{"formula": "amorphous InGaZnO4", "case": "O atom (bonded to 1 In and 2 Ga; 3.20 Å from the defect) at interstitial H (charge +1; as a hydroxyl; nearest metals Zn at 2.2 Å, Ga at 2.4 Å, In at 2.7 Å, Ga at 2.8 Å and In at 2.9 Å)", "xc": "r²SCAN", "remark": "not checked against measurements; a learned potential made the glass; without the cell's charged background, about 0.2 eV higher per unit of positive charge; with the core hole its sign may differ", "initial-state ΔBE(O 1s) vs. the O mean in the defect-free film [eV]": -0.10, "O 1s binding energy shift without final-state effects, relative to the same atom in the absence of the defect [eV]": 0.19}